Simulation summary

orthorhombic SnGe3Se3Te (space group No. 38), under biaxial strain of +2% in the (100) plane
functional: PBEsol
total energy per atom referenced to zero strain: 5.459 meV/atom
mean biaxial stress (tension positive): 1.833 GPa

rhombohedral Sc2InGaO6 (space group No. 146), +0.75% [11-20] uniaxial strain
functional: PBEsol
total energy per atom referenced to zero strain: 0.371 meV/atom
σ (uniaxial, tension positive): 1.534 GPa

triclinic C4H5N3S (space group No. 2)
functional: SOGGA11
remark: doubtful: it includes the strain energy of another functional's geometry
formation energy: 0.1 eV/atom

monoclinic In3AlN3Sb (space group No. 6)
functional: r²SCAN
DOS near E_F (about ±0.2 eV): 0.172 states/eV per atom

orthorhombic LaMn2Si2N (space group No. 65), +1% [100] uniaxial strain
functional: PBEsol
unit-cell edge length a: 5.638 Å
b lattice parameter: 5.581 Å
c-axis lattice parameter: 5.316 Å
crystal density: 6.332 g/cm³
average nearest-neighbor distance ⟨d_NN⟩: 2.242 Å
distance from nitrogen to the closest atom in its first coordination shell: 1.983 Å

Ta3VO8 (space group I-42m)
functional: r²SCAN
magnetic moment: 0.3 μB/atom

rhombohedral In4BNP4 (space group No. 160), -3.6% uniaxial deformation along [0001], cell otherwise fixed
functional: r²SCAN
total energy per atom referenced to zero strain: 17.08 meV/atom
σ (uniaxial, tension positive): -7.334 GPa

trigonal Sn7Ge4Si (space group No. 156)
functional: MS2
DOS near E_F (about ±0.4 eV): 0.101 states/eV per atom

Sc4SeS2 (space group R-3m)
functional: rVV10
computed bandgap energy: 0.0 eV

orthorhombic Al5GaP5As (space group No. 25)
functional: LDA
remark: doubtful
electron band mass: 0.32 m_e

tetragonal ZrCrAl6 (space group No. 123)
functional: PBEsol
DOS near E_F (about ±0.2 eV): 0.421 states/eV per atom
spin polarization around the Fermi energy: 5.75 %
largest single-site spin moment (m_max): 1.845 Bohr magnetons
MCA energy (positive for easy-axis anisotropy): 0.007 meV/atom
uniaxial magnetocrystalline anisotropy constant K_u (positive for easy axis): 0.073 MJ/m³
M_orb for the most magnetic atomic species: -0.010 Bohr magnetons

triclinic CuCoCl3I (space group No. 1)
functional: PBEsol
crystal density: 3.642 g/cm³
average nearest-neighbor distance ⟨d_NN⟩: 2.243 Å
unit-cell edge length a: 5.579 Å
b lattice parameter: 5.795 Å
c-axis lattice parameter: 6.244 Å
mean Co-site bond distance (CN = 3): 2.181 Å

tetragonal Zr4TaN4 (space group No. 87), under biaxial strain of +2% in the (001) plane
functional: PBEsol
atomic volume: 13 Å^3/atom

hexagonal Sr2In (space group No. 189)
functional: HSE06
remark: without LO-TO splitting
highest Γ-point phonon frequency: 119 cm⁻¹

trigonal cesium hexafluoromanganate(IV) (Cs2MnF6) (space group No. 164)
functional: PBEsol
magnetic moment: 0.3 μB/atom

orthorhombic PtCuPTe2 (space group No. 36), under biaxial strain of -1% in the (100) plane
functional: r²SCAN
unit-cell edge length a: 4.022 Å
b lattice parameter: 17.16 Å
c-axis lattice parameter: 6.189 Å
crystal density: 8.470 g/cm³
average nearest-neighbor distance ⟨d_NN⟩: 2.469 Å
distance from tellurium to the closest atom in its first coordination shell: 2.479 Å

In3AlP2Sb2 (space group P3m1), +1% biaxial strain in the (10-10) plane
functional: LAK
total energy per atom referenced to zero strain: 1.501 meV/atom
mean biaxial stress (tension positive): 0.958 GPa

tetragonal Zr5Mn3 (space group No. 123)
functional: r²SCAN
atomic volume: 18 Å^3/atom

L11 PtCu (space group No. 166), under biaxial strain of +1.6% in the (10-10) plane
functional: r²SCAN
atomic volume: 14 Å^3/atom

rhombohedral Ag5CoSn2 (space group No. 160)
functional: PBEsol
magnetic moment: 0.1 μB/atom

tetragonal Hf6ZrTiP2 (space group No. 123)
functional: SevenNet-l3i5 (machine-learned potential)
atomic volume: 22 Å^3/atom

Y6IrSe12 (space group R-3)
functional: r²SCAN
atomic volume: 26 Å^3/atom

triclinic GeSeTe (space group No. 1)
functional: TASK
remark: doubtful
electron band mass: 0.74 m_e

orthorhombic cupric fluoride (CuF2) (space group No. 64), using the AuF2 cell parameters
functional: LDA
magnetic moment: 0.0 μB/atom